First-principles data

At the r2SCAN+rVV10 level, the etch step (*Si)2(*SiH)SiBr + HF(g) → (*Si)2SiBrF + *SiH2 (HF breaking the Si-Si dimer bond) on hydrogen-passivated Si(100)-2×1 surface with one hydrogen atom on each dimer atom (1.18 nm² cell) shows a ΔZPE‡ (relative to the adsorbed state) of -0.13 eV, a ΔZPE (separated reactants → TS) of -0.08 eV, a ZPE correction to the reactant adsorption energy of 0.05 eV and a ΔZPE_rxn (separated reactants → product) of 0.04 eV.

At the r2SCAN+rVV10 level, the reaction O-H* + Cu(dmap)2 → O-Cu(dmap)* + Hdmap (first ligand exchange; dmap = 1-dimethylamino-2-propoxo) on hydroxylated α-cristobalite SiO<sub>2</sub>(101) with 4.9 single silanols per nm² (1.63 nm² cell) shows a ΔZPE‡ (transition state minus adsorbed state) of -0.07 eV, a ZPE(TS) − ZPE(separated reactants) of -0.09 eV, a zero-point energy correction to the adsorption energy before reaction of -0.02 eV and a change in the reaction energy on including ZPE, for separated reactants going to separated products of 0.03 eV.